First-principles data

When Ni4GeSi3 in Pm is calculated with GGA-PBEsol, the density of states within about 0.2 eV of the Fermi level is 0.266 states/eV per atom.

When Mg2SnSe3 in P-3m1 is calculated with DFT-LDA, the calculated smallest direct gap is 0.777 eV.

When Ga2AlPAs2 in I-4m2 (-3.6% biaxial strain in the (100) plane) is calculated with GGA-PBEsol, the hole mass (harmonic mean over directions) is 0.196 m_e, the energy relative to the unstrained cell is 29.82 meV/atom and the mean in-plane stress, positive in tension is -6.112 GPa.

When β-FeSe in P4/nmm is calculated with DFT-LDA (remark: not the ground state; doubtful), the lowest optical phonon at the zone centre (negative if imaginary) is 147.9 cm⁻¹.

When NbAlBi in Cc is calculated with PET-OMat-S (machine-learned potential), the shear modulus (Hill average) is 39.61 GPa, the Young's modulus (Hill average) is 103.0 GPa, the Poisson's ratio (Hill average) is 0.300, the longitudinal speed of sound in a polycrystal is 4.107 km/s, the transverse speed of sound in a polycrystal is 2.196 km/s and the elastic Debye temperature is 260.0 K.

We ran GGA-PBEsol on BAlN2 in P3m1 (remark: doubtful) and found that its mean electron mass is 0.65 electron masses.

We ran SevenNet-0 (machine-learned potential) on Zr3NbC4 in R-3m (uniaxial strain ∥ [1-100]: -1.2%) and found that its energy relative to the unstrained cell is 1.936 meV/atom and its uniaxial stress, positive in tension is -4.010 GPa.

When Ti3Co3Ge2Si in P-6 is calculated with MACE-MPA-0 (machine-learned potential), the shear modulus (Hill average) is 71.90 GPa, the Young's modulus (Hill average) is 190.4 GPa, the elastic constant C11 is 252.2 GPa, the elastic constant C12 is 123.6 GPa, the elastic constant C13 is 157.2 GPa and the elastic constant C33 is 249.7 GPa.

When ZrGe3O8 in Pmmm is calculated with GGA-PBE, the calculated smallest direct gap is 0.915 eV.

When laurionite (HPbOCl) (shear strain of +4.5% between the [001] and [010] directions) is calculated with rev-vdW-DF2, the calculated smallest direct gap is 3.380 eV.

We ran GW (G0W0@PBE) on tetragonal perovskite PbTiO3 and found that its calculated smallest direct gap is 4.406 eV.

We ran SevenNet-0 (machine-learned potential) on Pb4Sn2S4TeSe in Amm2 (+1% (001) biaxial strain, out-of-plane dimension fixed) and found that its energy relative to the unstrained cell is 1.794 meV/atom and its mean in-plane stress, positive in tension is 0.950 GPa.